With rev-vdW-DF2, we obtain for SiHOC(CF3)(CHC(CF3)(O)) adsorbed on Rh(211) (remark: some starts fell apart, so it may be short-lived) a Si-H bond length within the adsorbate of 1.50 Å and a longest C-F bond length within the adsorbate of 1.37 Å.
With rev-vdW-DF2, we obtain for SiH4 on Si-terminated C54 TiSi2(111) with 8.8 preadsorbed Si atoms per nm² (1.36 nm² cell) a Si-H bond length within the adsorbate of 1.49 Å.
With rev-vdW-DF2, we obtain for SiHI2 adsorbed on Co/Si-terminated CoSi(100) a Si-H bond length within the adsorbate of 1.78 Å.